First-principles data

Formula; Space group; Case; Theory; E_surf [J/m^2]
monoclinic TiAl4; C2/m, No. 12; (110) facet, 9.0 Å film; LDA; 1.50